DFT results

Within r2SCAN molecular dynamics, the recoil ejection of SiBr from the surface of bare buckled-dimer Si(100)-p(2×2) + Br (1.7 nm⁻²) (one run with SiBr recoiling as a unit at an initial 16.93 eV along the outward normal, bound to the surface by 3 Si–Si bonds, its Si starting 2.08 Å below the uppermost atom, 1.18 nm² supercell at 0 K) is found to have a z(9.5 fs) − z(0) for SiBr of 0.52 angstrom, a z(19.47 fs) − z(0) for SiBr of 1.03 angstrom, a z(29.74 fs) − z(0) for SiBr of 1.53 angstrom, a z(40.39 fs) − z(0) for SiBr of 2.00 angstrom, a z(53.41 fs) − z(0) for SiBr of 2.56 angstrom and a z(65.24 fs) − z(0) for SiBr of 3.04 angstrom.